formula & symmetry & system & method & remark & result \\
\hline
Ga-Zn-O in the amorphous phase (Ga:Zn at. ratio 1:1) & - & Ga atom (bonded to 4 O; 3.43 Å from the defect) at interstitial H (charge -1; as a hydroxyl; nearest metals Zn at 2.4 Å, Zn at 2.4 Å, Zn at 2.5 Å, Zn at 2.6 Å and Ga at 2.7 Å) & LAK on r2SCAN geometries & such values missed their lab check; a learned potential made the glass; metals trap two of the electrons; includes a lasting rearrangement of the glass & ⁷¹Ga quadrupole coupling C_Q (eQV_zz/h) 34.6 MHz \\
3C-silicon carbide & No. 216 & tungsten incorporated on the silicon sublattice (W$_\text{Si}$), 3C polytype, charge 0, spin 1, about Td symmetry, nucleus: Si with 4 C at 1.88 to 1.89 Å, 5.35 Å from the atom with the most spin, mean of 12 alike & DD-PBE0 on HSE06 geometries & - & site spin magnetisation (Voronoi-cell integration) 0.001 electrons \\
loss of one H from BH$_{2}$OC(CF$_{3}$)(CHC(CF$_{3}$)(O))* to form BHOC(CF$_{3}$)(CHC(CF$_{3}$)(O))* and H* on iridium (100) & - & - & RPBE//rev-vdW-DF2 & not checked against measurements; a lower, chelated state may have been missed & surface reaction energy ΔE, each adsorbate in its own cell -1.54 eV \\
zircon-type hafnium silicate & - & phosphorus-titanium pair (P$_\text{Si}$–Ti$_\text{Hf}$), charge -3, spin 1, about C1 symmetry, nucleus: P with 3 O at 1.56 to 1.60 Å and 1 Si at 2.33 Å, part of the defect, 2.88 Å from the atom with the most spin & PBEsol on HSE06 geometries & - & site spin magnetisation (Voronoi-cell integration) 0.018 electrons \\
aqueous conversion of [Pb(C3H4N2)2(H2O)2]²⁺ (distorted seesaw, singlet, ligand bound by 2 ring N, protonated at ring N ×2) to [Pb(C3H4N2)2(H2O)]²⁺ (trigonal pyramidal, singlet, ligand bound by 2 ring N, protonated at ring N ×2) & - & balanced by liquid water; ligand, in any protonation state: imidazole & PBE0-D3(BJ)/SMD//B3LYP-D4 with no outer waters & not checked against measurements & ΔG⦵ at 25 °C -3.0 kJ/mol \\
first transition state in the aqueous cleavage of the Si-Si bond of Si(OH)-Si at a corner of a ten-atom cage cut from silicon and capped with H, as on a (111) face (a cluster model of silicon) by F⁻ with NH4⁺ & - & 3 further explicit waters, etchant at 1 mol/L, its parts already together, associative path; at this point: Si-F forms & B3LYP-D4/C-PCM & - & Si-Si bond distance (bond to the leaving group) 2.424 angstrom; imaginary frequency magnitude 123 1/cm; Si-F distance (forming bond) 2.163 angstrom; angle between the incoming and leaving groups at the reaction center 176 deg \\
amorphous In-Ga-Zn-O (In:Ga:Zn = 1:4:1) & - & Ga atom (bonded to 4 O at 1.81 to 1.85 Å), defect-free quenched configuration #6 & LAK on r2SCAN geometries & such values missed their lab check; a learned potential made the glass & ⁷¹Ga quadrupole coupling C_Q (eQV_zz/h) 20.4 MHz \\
MoCp(CO)2(NO) adsorbed on Mo(110) precovered with 6.8 O per nm² & - & 1.75 nm² cell & r2SCAN+rVV10//rev-vdW-DF2 & the same calculation in rev-vdW-DF2 missed its lab check on clean surfaces; an adsorbed state may be short-lived & adsorption energy (negative values indicate binding) -6.05 eV \\
amorphous In-Ga oxide (In:Ga = 3:1) & - & In atom (bonded to 5 O; 3.93 Å from the defect) at an O vacancy holding one H (charge -1; as H on metal; the missing O was bonded to 3 In and 1 Ga; nearest metals Ga at 1.7 Å, In at 1.9 Å, In at 2.4 Å, In at 2.5 Å and In at 3.6 Å) & r²SCAN & not checked against measurements; a learned potential made the glass; it may ionize in a larger cell; metals trap two of the electrons, and in HSE06 such forms are almost never as stable as charge +1; without the cell's charged background, about 0.2 eV higher per unit of positive charge; with the core hole its sign may differ & initial-state In 1s core-level binding energy shift relative to the In average in the defect-free film -0.23 eV; initial-state contribution to the In 1s binding energy shift, referenced to the same atom with no defect present -0.01 eV \\
bare GaAs(110) surface with no adsorbates & - & band of the symmetric Mo-O stretch of O bonded to Ga and Mo (one mode per cell) at the reacting site after the step MoO2Cl2 → MoO2Cl* + Cl*, cell area 1.4 nm² & rev-vdW-DF2 & the product may have lower forms & band position (harmonic approximation) 847 1/cm \\
monoclinic zirconium dioxide & No. 14 & niobium-oxygen pair (Nb$_\text{Zr}$–O$_\text{i}$), charge 0, spin 1/2, about C1 symmetry, nucleus: Zr with 8 O at 2.07 to 2.36 Å, 2.12 Å from the atom with the most spin & PBEsol on HSE06 geometries & this charge is never the stable one & C$_{Q}$(⁹¹Zr) 26.0 MHz; site spin magnetisation (Voronoi-cell integration) -0.013 electrons \\
pseudomorphic Pd on clean cubic TaN(100) & - & - & RPBE & the same calculation in r2SCAN+rVV10 missed its lab check on wetting; this method wrongly makes the bulk metal magnetic; depends on the slab's thickness, as the crystal is unstable; a layer relaxed to another structure in this method; includes a change of the substrate itself; a soft, vacancy-free slab, unlike the real crystal & incremental formation energy per atom of layer 2 vs. unstrained bulk metal -0.12 eV \\
c-indium(III) oxide & - & mercury incorporated on the indium sublattice (Hg$_\text{In}$), 6-fold O-coordinated In site, mean distance 2.19 Å, total magnetic moment 0 μB for q = +1 and 1 μB for q = 0 & DD-r2SCAN + one-dimensional multiphonon theory with HSE06 coupling & a lower electronic state was found; the host also self-traps holes; such values missed their lab check badly, and real capture can be far faster & hole-capture cross section of the 0 charge state at 300 K, direct multiphonon process 1.1e-15 cm² \\
In-Ga-O in the amorphous phase (In:Ga at. ratio 1:2) & - & O atom (bonded to 1 In and 2 Ga; 2.96 Å from the defect) at an O vacancy holding one H (charge -1; as H on metal; the missing O was bonded to 3 Ga; nearest metals Ga at 1.6 Å, Ga at 2.1 Å, Ga at 2.9 Å, In at 3.1 Å and In at 3.4 Å) & LAK on r2SCAN geometries & such values missed their lab check; a learned potential made the glass; metals trap two of the electrons, and in HSE06 such forms are almost never as stable as charge +1; includes a lasting rearrangement of the glass; the sign means little, as η is near 1 & ¹⁷O quadrupolar coupling constant C_Q -3.22 MHz \\
HfN & Fm-3m & Ge migration by the vacancy mechanism, on N's site, paired with a vacancy of N & RPBE on r2SCAN geometries & not checked against measurements & solute–vacancy binding energy (positive = attractive) 0.19 eV \\
IrAl & No. 221 & randomly placed Si atoms on Al sites, Al-site fraction 12%, overall site fraction 6.1/100, no phonons, direction-averaged & LDA + Kubo-Greenwood on PBEsol geometries & the extrapolation to zero broadening is over 20% unsure; unreliable and perhaps mostly an artifact, as the method gives even the perfect crystal a sizable resistivity; a cell changed shape, which a film might not allow & residual (zero-temperature) resistivity 4.4 μΩ-cm; residual electrical resistivity normalized by defect concentration 0.72 μΩ cm per % of sites \\
polar orthorhombic (Pca21) HfO$_{2}$ with Nd on 6.25% of the cation sites and compensating vacancies on 1.56% of the O sites & - & ε = 0% (biaxial), (111) film, Hf$_{30}$Nd$_{2}$O$_{63}$ SQS supercell, uniform P reversal, oxygen moving across the cation planes via a Pbcm structure & r2SCAN+rVV10 & not checked against measurements & switching barrier E$_{b}$ 155.1 meV per formula unit; energy difference between the reversed and initial states at fixed dopant positions 5.0 meV per formula unit; ferroelectric polarization P$_{s}$ along c, half of the total reversal 2P_s 66.5 μC/cm²; OOP spontaneous polarization 38.7 μC/cm² \\
amorphous In-Ga-Zn-O (In:Ga:Zn = 2:1:3) & - & Ga atom (bonded to 5 O at 1.90 to 2.00 Å), defect-free quenched configuration #3 & LAK on r2SCAN geometries & such values missed their lab check; a learned potential made the glass & ⁷¹Ga quadrupole coupling C_Q (eQV_zz/h) 22.4 MHz \\
N_O at the 180° domain wall on (010) in polar orthorhombic ZrO$_{2}$ (space group Pca2_1) & - & same tetragonal distortion in both domains, no polar-layer offset, q = -1, defect at nonpolar parent coordinates (0.25, 0.25, 0.25), 4-coordinate O site, 54 Å² of DW per defect & r2SCAN+rVV10 & not checked against measurements; uncorrected for its images' field, which can attract the wall & defect binding energy at the domain wall, where positive values favor binding -0.002 eV; magnitude of the energy change of the defect from one domain to the other 0.003 eV \\
O interstitial near the interface of SiO$_{2}$ on Si(001) at +1.5% biaxial strain & - & 5.1 Å inward from interface 2 in amorphous SiO$_{2}$, bonded to 1 O + 1 Si at q = 0 and to 2 Si at q = -2 & HISS & one site in one model; one charge is only metastable; the defect moves or rebonds away from this site; not converged with the cell's size; its depth differs with its charge; the same calculation in HSE06 missed its lab check & -1/-2 trap level above the silicon valence band edge 1.19 eV \\
amorphous Ga-Zn oxide (Ga:Zn = 2:1) & - & O atom (bonded to 1 Ga and 2 Zn; 3.77 Å from the defect) at interstitial H (charge +1; as a hydroxyl; nearest metals Ga at 2.5 Å, Zn at 2.6 Å, Ga at 3.2 Å, Zn at 3.3 Å and Ga at 3.3 Å) & r²SCAN & such values missed their lab check; a learned potential made the glass; includes a lasting rearrangement of the glass & ¹⁷O quadrupolar coupling constant C_Q 4.98 MHz; asymmetry parameter η of the electric field gradient tensor 0.34 \\
near-interface O_i at the GaN(0001)/Al$_{2}$SiO$_{5}$ interface & - & 0.0 Å into the amorphous Al2SiO5 from interface 2, the N face, (000-1), of GaN against Al2SiO5, bonded to 1 Al + 3 Ga at charge +2, bonded to 1 Ga + 2 Si at charge -2 & TASK & one site in one model; one charge is only metastable; its depth differs with its charge; the same calculation in HSE06 missed its lab check & thermodynamic charge-state transition energy (+1/0) from the valence band top of GaN -0.32 eV \\
diffusion of the pair of substitutional Al and a vacancy on Si sites along the coincidence interface of tetragonal MoSi2(110) with Ti-terminated TiN(111) & - & 4:9 supercell match, relative rotation 0.1°, with the strain (0.9% and 0.6%) applied to TiN & r²SCAN & this method missed its lab check; an idealized interface & segregation energy referenced to the identical defect in bulk MoSi$_{2}$ (negative values favor segregation) -0.85 eV \\
polar orthorhombic (Pca21) ZrO2 with Eu on 6.25% of the cation sites and compensating vacancies on 1.56% of the O sites & - & stress-free, one quasi-random Zr30Eu2O63 cell, uniform polarization reversal through the tetragonal structure & r2SCAN+rVV10 & 4f levels left out & saddle-point volume per cation site 34.46 Å3; calculated electronic band gap (at the transition state) 4.18 eV \\
the reaction SiF2CH3* → SiFCH3* + F* on Si-terminated ZrSi2(021) (axes c < a < b) & - & - & optB88-vdW//rev-vdW-DF2 & the same calculation in rev-vdW-DF2 missed its lab check & activation barrier relative to the adsorbed reactant 1.09 eV \\
amorphous In-Ga-Zn-O (In:Ga:Zn = 2:1:2) & - & O atom (bonded to 1 Ga and 3 Zn; 3.24 Å from the defect) at an O vacancy holding one H (charge -1; as H on metal; the missing O was bonded to 1 In, 1 Ga and 1 Zn; nearest metals Ga at 1.5 Å, Zn at 1.9 Å, In at 2.0 Å, Zn at 3.4 Å and Zn at 3.7 Å) & HSE06 on r2SCAN geometries & such values missed their lab check; a learned potential made the glass; it may ionize in a larger cell; metals trap two of the electrons, and in HSE06 such forms are almost never as stable as charge +1 & ¹⁷O quadrupolar coupling constant C_Q 3.39 MHz \\
(Na, B)-codoped w-ZnO with Na on 25% and B on 25% of cation sites & - & fully relaxed, single Zn$_{24}$Na$_{12}$B$_{12}$O$_{48}$ SQS & r2SCAN+rVV10 & not checked against measurements & thickness-mode electromechanical coupling coefficient kt² 12.4 % \\
adsorbate-free Pt(111) & - & surface Pt atom (bonded to H and 9 Pt, and to Si of the adsorbate; 0.2 Å above the adsorbate-free surface's top heavy atom; one of 2 alike) beside reacted SiH2Cl2 (split into Cl2Si (on Pt) and 2 × H (on Pt)), adsorbed at a surface density of 0.94 × 10¹⁴ per cm² & RPBE ΔSCF on r2SCAN+rVV10 geometries & its lab check passed, but had no case like this; other products may be lower & Pt 4f7/2 core-level binding energy (CLBE, Fermi-level reference, aligned to one measured peak) 71.63 eV; binding energy offset of the platinum 4f7/2 photoemission peak from the substrate's own peak 0.57 eV \\
Co_Ni substitution at the CSL Σ7 (321)[$\bar{1}$11] symmetric tilt boundary in NiAl (CsCl structure) & - & solute on the Ni site 2.1 Å away from the interface plane, boundary area of 0.92 nm² per solute atom & r²SCAN & not checked against measurements & solute segregation energy, referenced to a substitutional site in bulk NiAl (negative values favour segregation) 0.05 eV \\
amorphous In-Ga-Zn oxide (In:Ga:Zn = 2:3:1) & - & O atom (bonded to 2 Ga and 1 Zn; 2.73 Å from the defect) at an O vacancy (charge 0; the missing O was bonded to 1 In and 2 Ga; nearest metals Ga at 1.7 Å, Ga at 1.8 Å, In at 2.6 Å, In at 3.2 Å and Zn at 3.5 Å) & LAK on r2SCAN geometries & such values missed their lab check; a learned potential made the glass & ¹⁷O quadrupolar coupling constant C_Q 5.14 MHz \\
N_O defect near the Al$_{2}$O$_{3}$-on-GaN(0001) interface & - & 1.1 Å inside the amorphous Al$_{2}$O$_{3}$ from interface 1, where it meets the Ga face (0001) of GaN, site with bonds to 2 Al and 1 Ga & r²SCAN & one site in one model; one charge is only metastable; the glass itself may hold the carrier; includes a wider rearrangement of the stack; its depth differs with its charge; the same calculation in HSE06 missed its lab check & thermodynamic charge-state transition energy (+2/0) from the valence band top of GaN -0.49 eV \\
protonolysis reaction GeCl(OCH$_{3}$)$_{3}$(g) + CH$_{3}$OH(g) → Ge(OCH$_{3}$)$_{4}$(g) + HCl(g) & - & - & PBE0-D3(BJ)//ωB97X-D3(BJ) & - & ΔH$_{rxn}$ at 298 K 37.4 kJ/mol \\